Formula; Symmetry; Method; Remark; Alloy formation enthalpy from the I4/mcm parent compounds W2Al and W2C [meV per atom]
W8AlC3; P422; rev-vdW-DF2; doubtful: it includes the strain energy of another functional's geometry; 73.28